Calculations on the step in which adsorbed CH₃C(CH₂)CH₃ and adsorbed O react to give adsorbed CH₃C(CH₂)CH₂ and adsorbed OH on Mo(321) with r2SCAN+rVV10//rev-vdW-DF2 (remark: the same calculation in rev-vdW-DF2 missed its lab check) yield an activation barrier from the separately adsorbed reactants of 1.22 eV.
With r2SCAN+rVV10, we obtain for interstitial H at the coincidence interface of C54 TiSi2(001) with two sheets of graphene (one solute atom per 0.59 nm², matched at 1:4 surface cells, rotated by 0.1°, graphene strained by -2.8% and -3.4%, with a the shortest axis and c the longest) (remark: the same calculation in r2SCAN missed its lab check; an idealized interface, with no sites tried inside the graphene) a Rice-Wang change in the work of separation per solute atom (negative if embrittling) (solute on the graphene fracture surface) of 1.69 eV and a change in the work of separation per area (solute on the graphene fracture surface) of 0.46 J/m².
With HSE06 ΔSCF on r2SCAN geometries, we obtain for a vacancy of O next to interstitial H in β-Ga2O3 (C2/m) (charge +1, on the O site with 3 Ga at 1.84 to 1.94 Å, atom: Ga with 5 O at 1.90 to 2.02 Å, 2.1 Å from the defect) (remark: such values missed their lab check, which had only other elements; the H fills the vacancy) a core-level Ga 2p binding-energy shift (relative to the same site in the perfect crystal) of 0.81 eV and a core-level Ga 2p binding-energy shift (relative to the mean over Ga's sites in the perfect crystal) of 0.77 eV.
With r²SCAN, we obtain for a Ga atom (bonded to 4 O; 3.73 Å from the defect) at interstitial H (charge +1; as a hydroxyl; nearest metals Zn at 2.6 Å, In at 2.6 Å, In at 2.6 Å, Zn at 3.0 Å and Ga at 3.0 Å) in amorphous 2:1:1 indium-gallium-zinc oxide (remark: such values missed their lab check; a learned potential made the glass) a quadrupole coupling C_Q of ⁷¹Ga of -17.6 MHz and a field-gradient asymmetry η of 0.58.